Q: What does BEEF-vdW on rev-vdW-DF2 geometries give for an ordered monolayer of the thiol C6H5F9S (R-SH → RS* + H*, R = 1H,1H,2H,2H-perfluorohexyl, H* on a surface anion) on uncoated rutile-phase TiO2(110) (remark: not checked against measurements; sensitive to the slab's thickness; a small difference, which magnifies errors; at one density or more, protons moved, so the layer isn't quite the equation's product)?
A: The reaction energy per added molecule (on going from 2.61 to 3.49 per nm², negative if favourable) is -1.2 eV.